Simulation summary

Si(001)/SiO₂ interface, model 2, Si dangling bond (backed by three Si, a model of the Pb1 centre) with added F near the interface, z = 1.1 Å into Si, with z = 0 at interface 2 | r2SCAN (remark: one site in one model; the site was built around H, so may be tight; a lower structure may be missing; not checked against measurements) | ΔE_pass (molecular F₂ reference, E_F at Si midgap, negative if exothermic) -4.71 eV | energy of passivation by HF with elimination of 1/2 H₂ (E_F midway between the Si VBM and CBM, negative if exothermic) -1.90 eV
2 F at a regular As–As bond near the interface of Al₂O₃ on In₀.₅Ga₀.₅As(001) with an As-terminated surface, 1.2 Å inside In₀.₅Ga₀.₅As from interface 2, where its bottom As-terminated (001) surface meets Al₂O₃ | r2SCAN (remark: one site in one model; a lower state of another sort isn't counted; the passivant doesn't stay bonded at the defect; includes a wider rearrangement of the stack; not checked against measurements) | ΔE(passivation) with F₂ molecules as the source or sink of atoms, for ε_F at midgap in In₀.₅Ga₀.₅As (negative values exothermic) -7.85 eV | passivation reaction energy (negative if exothermic) from 2 HF, releasing H2 (Fermi level at mid-gap of In0.5Ga0.5As) -2.22 eV
S-vacancy–F complex near the interface of h-BN on a single MoS₂ layer, interface 1, 1.5 Å deep in the monolayer MoS₂ | HISS (remark: one site in one model; the defect moves or rebonds away from this site; includes a wider rearrangement of the stack; not checked against measurements) | reaction energy for passivation exchanging atoms with gas-phase F₂, Fermi level at mid-gap of monolayer MoS₂, exothermic negative -3.82 eV | passivation reaction energy (negative if exothermic) from HF, releasing 1/2 H2 (Fermi level at mid-gap of monolayer MoS2) -0.78 eV
O vacancy with added F near the interface of orthorhombic Hf₀.₅Zr₀.₅O₂(100) on amorphous SiO₂, at a depth of 1.9 Å in amorphous SiO₂ from interface 1 | r2SCAN (remark: one site in one model; not checked against measurements) | passivation energy ΔE_pass relative to gas-phase F₂ (negative = exothermic), E_F at midgap of orthorhombic Hf₀.₅Zr₀.₅O₂ -3.75 eV | passivation reaction energy (negative if exothermic) from HF, releasing 1/2 H2 (Fermi level at mid-gap of orthorhombic Hf0.5Zr0.5O2) -0.94 eV